Simulation summary

| compound | case | method | remark | Fermi-level-independent charge state in the band gap of amorphous InGaZnO4 [e] |
|---|---|---|---|---|
| interstitial hydrogen near the interface between amorphous HfO2 and the underlying amorphous InGaZnO4 | d = 3.7 Å from interface 2 into a-HfO2, bonding: 1 O (q = +1), 2 Hf (q = -1) | DFT (r2SCAN) | one site in one model; shallow levels aren't counted | 1 |
| SH-decorated oxygen vacancy close to the a-SiO2/a-InGaZnO4 interface in model 2 | 0.5 Å into the a-InGaZnO4 from interface 1 | DFT (r2SCAN) | one site in one model; shallow levels aren't counted; the passivant doesn't stay bonded at the defect | 1 |
| interstitial hydrogen near the interface between amorphous Al2O3 and the underlying amorphous InGaZnO4 | d = 1.7 Å from interface 1 into a-InGaZnO4, bonding: 1 O (q = +1), 2 In (q = -1) | HISS | one site in one model; shallow levels aren't counted | 1 |